Computed values

ScCo2In intermetallic [Fm-3m] | PBE | net moment 0.00 μB per atom
K2AgMgF6 [P4/mmm] | r2SCAN | energy of formation -2.78 eV per atom
Ac2AgHg intermetallic [Fm-3m] | r2SCAN | volume 31.9 Å³ per atom
Na3YI6 (sodium yttrium iodide) [R-3] | PBE | net moment 0.00 μB per atom